DFT results

r2SCAN+rVV10//rev-vdW-DF2 predicts that RuH2(PF3)2(a) → RuH(PF3)2(a) + H(a) on the Ru(0001) facet (remark: this method puts whole depositions too far uphill; a ligand is bound by another atom than usual; a bond is so stretched that an adsorbate may be little more than its pieces) has an energy change of the surface reaction, each species adsorbed on its own of -0.05 eV.